DFT results

the product complex of the gas-phase protolysis Ru(acac)2(CO)2 + HI → Ru(acac)I(CO)2 + Hacac (singlet; Hacac: acetylacetone (enol), acac: acetylacetonate) was studied in ωB97X-D3(BJ), where its r_Ru–O (bond cleaved in the reaction) equals 2.15 Å, its Mayer bond index of the Ru-O bond that the reaction cleaves equals 0.20, its r_H–I (bond cleaved in the reaction) equals 4.20 Å, its Mayer bond index of the H-I bond that the reaction cleaves equals 0.00, its Ru–I distance (bond formed in the reaction) equals 2.65 Å and its MBO of the Ru–I bond that forms in the reaction equals 1.00.